DFT results

According to HSE06, a neutral Ir vacancy in MgSc4Ir2Cu [R-3m] (32-atom cell, from the pure elements) (remark: doubtful: it includes the strain energy of another functional's geometry) has a formation energy of 3.58 eV.
At the r2SCAN level, Cs2PdH2 [No. 58] shows a formation energy of -0.31 eV/atom.
At the r2SCAN level, ZrTaC [No. 10] shows a density of states within about 0.4 eV of the Fermi level of 0.580 states/eV per atom and an energy of mixing from Zr2C and Ta2C in the P-3m1 structure of 42.39 meV/atom.
According to r2SCAN+rVV10, Nb2W2Mo(010) surface [No. 42] (9.0 Å film) has a surface energy of 3.22 J/m2.
According to PBEsol, the neutral Cu_{Mg} defect in Mg2YCu9 [No. 12] (36-atom cell) has a density of states within about 0.4 eV of the Fermi level of 0.419 states/eV per atom.
According to LDA, La2ScGe2(100) surface [No. 127] (11.2 Å film) (remark: doubtful: it includes the strain energy of another functional's geometry) has a surface energy of 1.41 J/m2.
According to r2SCAN+SOC, a neutral Ir vacancy (site 2 of 3) in Mo2Ir5Pt [Amm2] (32-atom cell) has a density of states within about 0.4 eV of the Fermi level of 0.715 states/eV per atom.
According to vdW-DF3-opt1, the (100) surface of Ca6GaAl [I4/mmm] (7.9 Å film) has a work function of 3.16 eV.
According to EV93, the Ir_{Fe} defect (8-fold site) in xifengite (Fe5Si3) (1 in 20) has a density of states within about 0.4 eV of the Fermi level of 0.797 states/eV per atom, a spin polarisation near the Fermi level of -52.29 %, a net spin moment of the cell of 32.39 μB and a largest spin moment on one atom of 2.069 μB.
According to PBEsol, a neutral La vacancy (14-fold site) in La5Pd2Au [I4/mcm] (32-atom cell, from the pure elements) has a formation energy of 1.19 eV.
At the r2SCAN level, TaNbNi(100) surface [No. 70] (5.0 Å film) shows a density of states within about 0.2 eV of the Fermi level of 1.190 states/eV per atom.
At the HSE06 level, Y4Ag4SeS3Te4 [No. 8] (remark: doubtful: it includes the strain energy of another functional's geometry) shows an energy of mixing from YAgSeTe and YAgSTe in the R-3m structure of 3.531 meV/atom.